Simulation summary

* Ni/Fe(100) (single adatom): RPBE distance to the nearest Fe atom (at the easiest hop's saddle) 2.22 Å, height above the clean surface's outermost atom (at the easiest hop's saddle) 1.17 Å, Bader charge (at the easiest hop's saddle) -0.25 e, magnitude of its Hirshfeld spin moment (at the easiest hop's saddle) 0.95 μB